First-principles data

When Pd2Cu3AuPt2 (space group No. 69) is calculated with PET-OMAD-S (machine-learned potential), the bulk modulus K is 189 GPa.
We ran MACE-MPA-0 (machine-learned potential) on AuAg5Pd2Hf4 (space group No. 107) and found that its bulk modulus K is 140 GPa.
When LuYO4 (space group Cm) is calculated with MACE-MPA-0 (machine-learned potential), the bulk modulus K is 160 GPa.
We ran DFT-PBEsol on InScFr2Cl6 (space group No. 225) and found that its bulk modulus K is 21 GPa.
We ran MACE-MPA-0 (machine-learned potential) on AlCo3Nb2 (space group No. 194) and found that its bulk modulus K is 199 GPa.
When Ru2RhCoAl4 (space group R3m) is calculated with SevenNet-0 (machine-learned potential), the bulk modulus K is 185 GPa.
When NiCo3Ru2 (space group No. 156) is calculated with PET-OMat-S (machine-learned potential), the bulk modulus K is 215 GPa.
When Ag6Pt5 (space group No. 12) is calculated with PET-OMAD-S (machine-learned potential), the bulk modulus K is 168 GPa.
We ran PET-OMAD-S (machine-learned potential) on BiPd8Pt2 (space group No. 12) and found that its bulk modulus K is 184 GPa.
We ran MACE-MPA-0 (machine-learned potential) on Co3CuAl4 (space group P4/mmm) and found that its bulk modulus K is 172 GPa.
When Cr3Hf4C2N5 (space group No. 160) is calculated with PET-OMat-S (machine-learned potential), the bulk modulus K is 212 GPa.
We ran DFT-PBEsol on SrSiAs2O8 (space group No. 12) and found that its bulk modulus K is 75 GPa.